[r2SCAN+rVV10] amorphous Ta2O5, reaction Ta-O + CH3OH → Ta-OCH3 + H-O of one molecule with one Ta-O bond, at one 2.11 Å bond picked as typical, with the attacked Ta bonded to 6 O, and the leaving O to 3 Ta at angles of 104° and 127° to the bond, in the product (remark: a learned potential made the glass; other bonds change too; the attacked bond doesn't fully break): net charge on the attacked Ta by Bader partitioning = 2.93 e, Bader charge q(O) of the leaving atom = -1.32 e, QTAIM charge of the molecule's O atom = -1.21 e, Bader effective charge of the H atom that undergoes transfer = 0.65 e